{"formula": "perovskite Ti₃AlN", "case": "-1.5% biaxial strain in the (111) plane", "xc": "SCAN+rVV10", "strain energy [meV per atom]": 3.108, "mean in-plane stress σ∥ (positive = tensile) [GPa]": -2.622}
{"formula": "Y2Pd3ZnSi4", "sg": "P-4m2", "case": "-1% biaxial strain in the (001) plane", "xc": "OFR2", "remark": "doubtful", "strain energy [meV per atom]": 0.140}
{"formula": "Ga₅Al₃Se₇S", "sg": "P3m1", "case": "+3% shear strain between [11-20] and [0001]", "xc": "PET-OMat-S+D3(BJ) (machine-learned potential)", "strain energy [meV per atom]": 0.531, "shear stress τ [GPa]": 0.224}
{"formula": "Sr₂TaNO₃", "sg": "Immm", "case": "-1.5% biaxial strain in the (001) plane", "xc": "PBEsol", "strain energy [meV per atom]": 7.529, "mean in-plane stress σ∥ (positive = tensile) [GPa]": -5.436}
{"formula": "Ta₂CoIrGe₂", "sg": "Pmc2₁", "case": "+2.4% biaxial strain in the (100) plane", "xc": "MACE-MPA-0 (machine-learned potential)", "strain energy [meV per atom]": 12.92, "mean in-plane stress σ∥ (positive = tensile) [GPa]": 5.294}
{"formula": "Zn₆STe₅", "sg": "P3m1", "case": "+3% biaxial strain in the (10-10) plane, other dimensions held", "xc": "PET-OMat-S (machine-learned potential)", "strain energy [meV per atom]": 15.56, "mean in-plane stress σ∥ (positive = tensile) [GPa]": 2.772}
{"formula": "Ta₂Nb₉", "sg": "C2/m", "case": "+4.5% uniaxial strain along [001]", "xc": "PET-OMAD-S (machine-learned potential)", "strain energy [meV per atom]": 5.292, "longitudinal stress in uniaxial tension (+) or compression (−) [GPa]": 2.264}
{"formula": "Ge₅Se₇", "sg": "C2/m", "case": "+3% uniaxial strain along [100], other dimensions held", "xc": "SevenNet-0 (machine-learned potential)", "strain energy [meV per atom]": 2.465, "longitudinal stress in uniaxial tension (+) or compression (−) [GPa]": 1.001}
{"formula": "Ca₂N₂Br", "sg": "C2/c", "case": "+1% biaxial strain in the (010) plane, other dimensions held", "xc": "r2SCAN", "strain energy [meV per atom]": 1.208, "mean in-plane stress σ∥ (positive = tensile) [GPa]": 1.277}
{"formula": "Mg3Hg4Se2Te5", "sg": "R3m", "case": "+0.8% uniaxial strain along [0001]", "xc": "PBEsol", "strain energy [meV per atom]": 0.307, "longitudinal stress in uniaxial tension (+) or compression (−) [GPa]": 0.391}
{"formula": "MoFeIr₂", "sg": "P4/mmm", "case": "+2.4% uniaxial strain along [001], other dimensions held", "xc": "MACE-MPA-0 (machine-learned potential)", "strain energy [meV per atom]": 12.24, "longitudinal stress in uniaxial tension (+) or compression (−) [GPa]": 11.35}
{"formula": "In₂GaAlN₄", "sg": "Imm2", "case": "+1% biaxial strain in the (001) plane", "xc": "GFN1-xTB (tight binding)", "strain energy [meV per atom]": 0.842, "mean in-plane stress σ∥ (positive = tensile) [GPa]": 0.904}
{"formula": "LaBiO₄", "sg": "C2/c", "case": "+0.5% uniaxial strain along [010]", "xc": "MACE-MPA-0 (machine-learned potential)", "strain energy [meV per atom]": 0.133, "longitudinal stress in uniaxial tension (+) or compression (−) [GPa]": 0.543}
{"formula": "WNi₄Al₃", "sg": "I4/mmm", "case": "+2% uniaxial strain along [001], other dimensions held", "xc": "EAM (force field)", "strain energy [meV per atom]": 1.823, "longitudinal stress in uniaxial tension (+) or compression (−) [GPa]": 2.047}
{"formula": "SrBi₂O₆", "sg": "P3̄1m", "case": "+2% uniaxial strain along [11-20]", "xc": "MACE-MPA-0+D3(BJ) (machine-learned potential)", "strain energy [meV per atom]": 2.184, "longitudinal stress in uniaxial tension (+) or compression (−) [GPa]": 2.163}
{"formula": "Cu₂GaAlO₄", "sg": "P3̄m1", "case": "+1.6% biaxial strain in the (0001) plane, other dimensions held", "xc": "r2SCAN", "strain energy [meV per atom]": 5.607, "mean in-plane stress σ∥ (positive = tensile) [GPa]": 5.587}
{"formula": "TiFe₂Al", "sg": "P4/mmm", "case": "-2.25% biaxial strain in the (100) plane", "xc": "EAM (force field)", "strain energy [meV per atom]": 3.328, "mean in-plane stress σ∥ (positive = tensile) [GPa]": -1.454}
{"formula": "PrSCl", "sg": "P4/nmm", "case": "+1.2% shear strain between [110] and [001]", "xc": "PBEsol", "remark": "doubtful", "strain energy [meV per atom]": 0.348}
{"formula": "CdBr₂", "case": "free-standing 2D crystal, +2% uniaxial strain in its plane, at right angles to a shortest lattice vector", "xc": "r2SCAN", "strain energy [meV per atom]": 1.220, "uniaxial stress (tension positive) [N/m]": 0.508}
{"formula": "NaLaTi₂O₆", "sg": "P4/mmm", "case": "+1.6% uniaxial strain along [110]", "xc": "MACE-MPA-0 (machine-learned potential)", "strain energy [meV per atom]": 2.338, "longitudinal stress in uniaxial tension (+) or compression (−) [GPa]": 3.910}
{"formula": "C₄N₅Se₃", "sg": "P1̄", "case": "+1% biaxial strain in the (001) plane", "xc": "r2SCAN+D3(BJ)", "strain energy [meV per atom]": 0.427, "mean in-plane stress σ∥ (positive = tensile) [GPa]": 0.437}
{"formula": "Ag6SnSO8", "sg": "I41/amd", "case": "+2% biaxial strain in the (110) plane", "xc": "MACE-MPA-0 (machine-learned potential)", "strain energy [meV per atom]": 2.778, "mean in-plane stress σ∥ (positive = tensile) [GPa]": 1.394}
{"formula": "LiCo₂IO₆", "sg": "R3", "case": "+1.5% biaxial strain in the (10-10) plane, other dimensions held", "xc": "HSE06", "remark": "doubtful: two programs disagree under PBEsol", "strain energy [meV per atom]": 4.147}
{"formula": "Sr₄Pd₈Bi₃Sb", "sg": "Fmm2", "case": "+1.5% biaxial strain in the (010) plane", "xc": "PET-OMAD-S (machine-learned potential)", "strain energy [meV per atom]": 3.219, "mean in-plane stress σ∥ (positive = tensile) [GPa]": 1.433}
{"formula": "Sc₆AsN₅", "sg": "P31m", "case": "-0.5% biaxial strain in the (0001) plane", "xc": "r2SCAN", "strain energy [meV per atom]": 0.325, "mean in-plane stress σ∥ (positive = tensile) [GPa]": -0.669}
{"formula": "MoCrPt₆", "sg": "P4/mmm", "case": "+1% biaxial strain in the (100) plane", "xc": "MACE-MPA-0 (machine-learned potential)", "strain energy [meV per atom]": 3.139, "mean in-plane stress σ∥ (positive = tensile) [GPa]": 3.183}
{"formula": "Cr₂NbWN₄", "sg": "P3m1", "case": "+1.6% biaxial strain in the (0001) plane", "xc": "r2SCAN", "remark": "doubtful", "strain energy [meV per atom]": 8.807}
{"formula": "Ta4RuCo7", "sg": "P2/m", "case": "+2.4% biaxial strain in the (001) plane, other dimensions held", "xc": "SevenNet-0 (machine-learned potential)", "strain energy [meV per atom]": 19.66, "mean in-plane stress σ∥ (positive = tensile) [GPa]": 9.592}
{"formula": "Tl₄SnSe₈", "sg": "R3m", "case": "-2.25% uniaxial strain along [0001], other dimensions held", "xc": "r2SCAN", "strain energy [meV per atom]": 3.172, "longitudinal stress in uniaxial tension (+) or compression (−) [GPa]": -1.505}
{"formula": "SO₃", "sg": "P2₁/c", "case": "+2% biaxial strain in the (001) plane", "xc": "PET-OMat-S+D3(BJ) (machine-learned potential)", "strain energy [meV per atom]": 1.605, "mean in-plane stress σ∥ (positive = tensile) [GPa]": 0.875}
{"formula": "SnGe5", "sg": "P21/m", "case": "+0.5% biaxial strain in the (001) plane", "xc": "MACE-MPA-0 (machine-learned potential)", "strain energy [meV per atom]": 0.488, "mean in-plane stress σ∥ (positive = tensile) [GPa]": 0.617}
{"formula": "In4NAs2Sb", "sg": "R3m", "case": "-3% uniaxial strain along [0001]", "xc": "PET-OMat-S (machine-learned potential)", "strain energy [meV per atom]": 6.596, "longitudinal stress in uniaxial tension (+) or compression (−) [GPa]": -2.525}